With DD-RSH-CAM, we obtain for a vacant tellurium site (VTe) in AgBi3Te5 in C2/m (4i site at (0.34, 0, 0.76)) (remark: further charges may be stable) a transition level ε(0/2+) measured from the VBM of 0.16 eV and a transition level ε(0/2+) measured down from the CBM of 0.38 eV.
With r²SCAN, we obtain for the (100) surface plane of CaIr2ZnSi in P4/nmm (outermost layer CaIr2ZnSi, subsurface CaIr2ZnSi) an outward relaxation of surface Ca atoms relative to the slab center of -0.09 angstrom, an outward relaxation of surface Zn atoms relative to the slab center of -0.04 angstrom and an outward relaxation of surface Si atoms relative to the slab center of 0.03 angstrom.
Calculations on a magnesium substitutional on indium (MgIn) in In3AlSb4 in P-43m (in the growth limit that most favours this defect) with r²SCAN+rVV10 with HSE06 band edges yield an E_form (EF at midgap) of 0.30 eV.
Calculations on the (31-1) surface plane of Ag2TiO3 in C2/c (outermost layer a half-occupied layer of O, subsurface a half-occupied layer of O and Ag, from the bulk band edges) with r²SCAN yield a VBM depth below vacuum of 6.25 eV.
Calculations on a neodymium substitutional on gallium (NdGa) in Ga4As3P in P-43m (in the growth limit that most favours this defect) with r²SCAN with HSE06 band edges yield an E_form (EF at midgap) of 2.85 eV.
With r²SCAN with HSE06 band edges, we obtain for a lithium substitutional on strontium (LiSr) in rock-salt SrO (remark: further charges may be stable) an acceptor ionization energy (1-/0) of 0.96 eV and a transition level ε(1-/0) measured down from the CBM of 3.84 eV.
Calculations on the (0001) surface of Sr5Bi2Te2S6 in P-3m1 (ending in Te over Bi) with r²SCAN+rVV10 yield an outward relaxation of surface Te atoms relative to the slab center of 0.01 angstrom.
With r²SCAN with HSE06 band edges, we obtain for Li on Ca's site in Ca3ZrSi2O9 in P21/c (site 4e at 0.36 0.08 0.39) (remark: further charges may be stable) a free-to-bound emission linewidth at 300 K (electron capture in charge state 0) of 0.76 eV.
Calculations on copper interstitial migration in Cu2HgSiS4 in Pmn2_1 (ion charge: 1, path: the easiest) with HSE06 on a learned potential's paths yield a migration energy of 0.25 eV.
With HSE06, we obtain for the (101) surface plane of RbNaO in P4/nmm (outermost layer Rb, subsurface Na, from the bulk band edges) an EA of -1.16 eV.
With r²SCAN+rVV10 with HSE06 band edges, we obtain for a nitrogen substitutional on tin (NSn) in cubic antiperovskite Sr3SnO a number of unpaired electrons (q = +1) of 0.00 and a number of unpaired electrons (q = 0) of 1.
With HSE06, we obtain for the (010) surface plane of In2Te3 in Imm2 (outermost layer a half-occupied layer of Te, subsurface Te and In, from the bulk band edges) a VBM depth below vacuum of 5.50 eV.
Calculations on the (102) surface plane of ErZnAsO in P4/nmm (outermost layer ZnO, subsurface As) with r²SCAN (remark: 4f levels left out) yield an energy of occupied surface states above the valence band maximum of 0.44 eV and a mean in-plane tensile surface stress of 1.4 N/m.
Calculations on a vacant hafnium site (VHf) in CeHf3O8 in P-1 (2i site at (0.23, 0.71, 0.99)) with HSE06 (remark: further charges may be stable) yield a transition level ε(4-/1-) measured from the VBM of 1.94 eV and a transition level ε(4-/1-) measured down from the CBM of 1.99 eV.
With PBE0, we obtain for a gallium–calcium defect pair (Ga_i–Ca_Ga) in beta-Ga2O3 a binding energy Eb for Ca_Ga′ + Ga_i^{•••} -> (Ca_Ga–Ga_i)^{••} (positive means attraction) of 1.61 eV and a binding energy Eb for Ca_Ga′ + Ga_i^{•} -> (Ca_Ga–Ga_i)^{×} (positive means attraction) of 0.77 eV.
Calculations on the (001) surface of stannite Cu2CdGeSe4 in I-42m (ending in half a plane of Cu over 2 Se, from the bulk band edges) with r²SCAN yield a VBM depth below vacuum of 4.83 eV.